Computed values

## boron monoarsenide (F-43m, cubic), Fe_B at the B core of the 90° Shockley partial dislocation, Burgers vector 1/6⟨112⟩, line along ⟨110⟩, glide plane (111), core structure: glide set, with the double-period reconstruction, one defect per 13.5 Å of line
r²SCAN results
remark: not checked against measurements
transition level above the bulk valence band (+1/0, at the core): 0.33 eV
transition level above the bulk valence band (+1/0, in the bulk): 0.34 eV
transition level above the bulk valence band (0/-1, in the bulk): 0.47 eV
transition level above the bulk valence band (-1/-2, in the bulk): 1.37 eV

## indium monophosphide (F-43m, cubic), P vacancy at the In-type core of a perfect 60-degree dislocation, Burgers vector 1/2⟨110⟩, line along ⟨110⟩, glide plane (111), core structure: glide set, with a 5/7 ring and a single period, one defect per 16.7 Å of line
r²SCAN results
remark: not checked against measurements
transition level above the bulk valence band (+1/-1, in the bulk): 0.76 eV

## zinc telluride (F-43m, cubic), S_Te at the Te core of the 30° Shockley partial dislocation, Burgers vector 1/6⟨112⟩, line direction ⟨110⟩, glide plane (111), lowest-energy core found, one defect per 17.3 Å of line
r²SCAN results
remark: not checked against measurements
transition level above the bulk valence band (+2/0, at the core): 0.48 eV

## aluminium nitride (P63mc, hexagonal), sodium on the aluminum sublattice at a threading screw dislocation with b = [0001], [0001] Burgers vector, [0001] line, energetically preferred core among those found, defect–defect distance along the line 10.0 Å
r²SCAN results
remark: not checked against measurements
transition level above the bulk valence band (+2/-1, at the core): 1.54 eV
transition level above the bulk valence band (-1/-2, at the core): 2.22 eV
transition level above the bulk valence band (+1/0, in the bulk): 0.54 eV
transition level above the bulk valence band (0/-1, in the bulk): 0.85 eV
transition level above the bulk valence band (-1/-2, in the bulk): 1.41 eV

## elemental silicon (Fd-3m, cubic), Tl_Si at the 90° Shockley partial, Burgers vector 1/6⟨112⟩, line along ⟨110⟩, glide plane (111), core structure: glide set, with the double-period reconstruction, one defect per 15.4 Å of line
r²SCAN results
remark: not checked against measurements
transition level above the bulk valence band (0/-1, in the bulk): 0.11 eV

## GaAs (F-43m), Cu on Ga's site at the As core of the perfect 60° dislocation, Burgers vector 1/2⟨110⟩, line along ⟨110⟩, glide plane (111), core structure: glide set, with a 5/7 ring and a single period, one defect per 16.0 Å of line
r²SCAN results
remark: not checked against measurements
transition level above the bulk valence band (0/-2, at the core): 0.65 eV
transition level above the bulk valence band (+1/0, in the bulk): 0.01 eV
transition level above the bulk valence band (0/-1, in the bulk): 0.12 eV
transition level above the bulk valence band (-1/-2, in the bulk): 0.40 eV

## carborundum (F-43m, cubic), Sc_Si at the C core of the 90° Shockley partial dislocation, Burgers vector 1/6⟨112⟩, line along ⟨110⟩, glide plane (111), core structure: glide set, with the double-period reconstruction, one defect per 12.3 Å of line
r²SCAN results
remark: not checked against measurements
transition level above the bulk valence band (0/-1, at the core): 0.91 eV
transition level above the bulk valence band (0/-1, in the bulk): 0.31 eV

## gallium monophosphide (F-43m, cubic), interstitial lithium at the 90° Shockley partial with an phosphorus core, Burgers vector 1/6⟨112⟩, line along ⟨110⟩, glide plane (111), core structure: glide set, with the double-period reconstruction, one defect per 15.4 Å of line
r²SCAN results
remark: not checked against measurements; includes the potential of a charged line, which depends on the cell
transition level above the bulk valence band (+1/-1, at the core): 0.66 eV
transition level above the bulk valence band (-1/-2, at the core): 0.82 eV
transition level above the bulk valence band (-2/-3, at the core): 1.08 eV